## Sc$_3$In$_3$Ga$_2$N$_8$ (C2/m, #12), neutral In$_{\mathrm{Sc}}$ center (site 2 of 2), vs. pure elements, 48 atoms/cell
r²SCAN results
formation energy E$_f$: 4.47 eV

## Pb$_3$SnSe$_4$ (I4/mmm, #139), neutral H$_{\mathrm{i}}$ center, vs. pure elements, 32 atoms/cell
r2SCAN+rVV10 results
remark: doubtful
formation energy E$_f$: 1.18 eV